gas-phase dissociative attachment (e + Cr(CO)4(N2) → CO + Cr(CO)3(N2)⁻) was studied in r²SCAN-D4//ωB97X-D3(BJ) (remark: not checked against measurements; the double hybrid and the other functionals disagree), where its thermochemical threshold at 0 K equals -0.11 eV.

Within PBEsol on HSE06 geometries, the Mg_Hf-Si_Hf associate in ferroelectric orthorhombic hafnium dioxide (charge -3, spin 1/2, about C1 symmetry, nucleus: O with 1 Si at 1.70 Å and 2 Hf at 2.08 to 2.23 Å, 1.7 Å from the atom with the most spin) (remark: the electron may be partly the host's own) is found to have a ¹⁷O isotropic hyperfine coupling constant of -42.5 MHz, an A_dip(¹⁷O) (A∥ = A_iso + 2A_dip) of -6.37 MHz and an atomic spin population (Voronoi partitioning) of 0.043 electrons.

Within rev-vdW-DF2, *CH3C(CH)(O)O + *O → *CH3C(C)(O)O + *OH on Ir(100) is found to have a carbon-hydrogen distance in the activated complex (bond being broken) of 1.38 Å, a length of the forming H-O bond in the transition state of 1.24 Å, an imaginary frequency of the transition state (magnitude, rigid slab) of 1453 cm^-1, a net Bader charge of the adsorbate at the transition state of -1.60 e and a ZPE(TS) − ZPE(reactant state) of -0.14 eV.

an antiparallel bilayer of CdI2-type ZnBr2 on GaSe in AbbA AcB stacking (sites lettered from the bottom, anions in capitals, strained to a common lattice) was studied in HSE06-D3(BJ) on r²SCAN+rVV10 geometries (remark: not checked against measurements), where its electrostatic potential of the top vacuum region relative to the bottom one equals 27.7 mV.

an intermediate of the gas-phase silylation Rh(acac)(cod) + SiHCl3 → Rh(SiCl3)(cod) + Hacac (singlet, whose only reacting bonds are the old Rh-O and the new Rh-Si; Hacac: acetylacetone (enol), acac: acetylacetonate, cod: 1,5-cyclooctadiene) was studied in r²SCAN-D4//ωB97X-D3(BJ) (remark: not checked against measurements), where its ΔH_298 with respect to the isolated reactants equals -15.4 kJ mol⁻¹.

Within B3LYP-D4/C-PCM, the aqueous oxidation of the Si-P bond of Si(OH)3-PH2 (a cluster model of phosphorus-doped silicon) by H2O2 (3 further explicit waters, etchant at 1 mol/L, multistep oxidation) (remark: this method missed its lab check; a lower path may exist) is found to have a Gibbs energy change at 25 °C on going from the structure at the foot of the ωB97M-V barrier to the one at its top of 93.7 kJ mol⁻¹.

As on In's site in zinc-blende InP [F-43m] (charge +1, 1 unpaired electron, no free-carrier scattering, 1e20 defects/cm³) was studied in PBEsol (partly with r²SCAN force constants) + T-matrix and Boltzmann transport (remark: the same calculation in r2SCAN missed its lab check on dopants that give free carriers; the defect's scattering is probably a little low; leaves out scattering by the defect's spin or reorientation; from a small supercell, whose images affect the defect strongly), where its lattice thermal conductivity at 300 K with defect scattering from force-constant changes only equals 20.7 W m⁻¹ K⁻¹.

Within r²SCAN with semicore states, an In atom (bonded to 6 O at 2.09 to 2.39 Å) in In-Ga-Zn oxide (amorphous, 2:1:3 metal atomic ratio) (undefected host, quenched structure no. 3) (remark: such values missed their lab check, which had only other elements; a learned potential made the glass) is found to have a ¹¹⁵In NMR quadrupolar coupling parameter C_Q of -215 MHz.

The 12 O atoms (those within 4 Å of the defect) at an O vacancy (charge +2; the missing O was bonded to 3 Ga; nearest metals Ga at 2.4 Å, Ga at 2.5 Å, Ga at 2.7 Å, Ga at 3.1 Å and Ga at 3.7 Å) in amorphous Ga2O3 was studied in r²SCAN (remark: not checked against measurements; a learned potential made the glass; includes a lasting rearrangement of the glass; without the cell's charged background, about 0.2 eV higher per unit of positive charge), where its mean initial-state ΔE_B(O 1s) relative to the same atoms with no defect equals 0.11 eV.

P substituting for Si at the (114)[1-10] symmetric tilt grain boundary in C11b MoSi2 (one solute atom per 0.81 nm²) was studied in PBEsol (remark: not checked against measurements), where its impurity segregation energy at the most favourable site with respect to a substitutional lattice site in bulk MoSi2 (negative = exothermic) equals -0.33 eV.

Within r²SCAN on HSE06 geometries, the Si_C-Ti_Si associate in 4H-silicon carbide (4H polytype, charge +1, spin 1/2, on the quasi-cubic site of C and the quasi-cubic site of Si, about C3v symmetry, nucleus: C with 3 Si at 1.86 to 1.90 Å and 1 Ti at 1.97 Å, 3.02 Å from the atom with the most spin, mean of 3 alike) (remark: in a test radical the isotropic part was over 25% off the all-electron value) is found to have an A_iso(¹³C) of 10.9 MHz and an anisotropic ¹³C HFC A_aniso (A∥ = A_iso + 2A_aniso) of 4.63 MHz.

bulk CdTe (F-43m) in which 3.12% of the cadmium sites are occupied by lithium (impurity density 4.5×10²⁰ cm⁻³) (periodically repeated neutral impurity, at the pure host's r2SCAN+rVV10 lattice constants, SOC not included) was studied in TASK on r²SCAN geometries (remark: not checked against measurements), where its change in VBM energy due to doping, with the host atom cores as reference equals 0.029 eV, its spectral weight retained by the valence band edge equals 99 %, its Li character of the VBM equals 0.2 %, its energy shift of the bottom of the conduction band on doping, with the cores of the host atoms lined up equals 0.095 eV, its fraction of spectral weight preserved at the conduction band edge equals 97 % and its percentage contribution of lithium to the conduction band minimum (CBM) equals 0.2 %.